First-principles data

AM05 predicts that Ni6Co3RuFe2 (space group Cm, No. 8) (remark: doubtful: it includes the strain energy of another functional's geometry) has an enthalpy of mixing ΔH_mix from the R3m end members FeCoNi2 and RuCoNi2 of -6.836 meV atom⁻¹.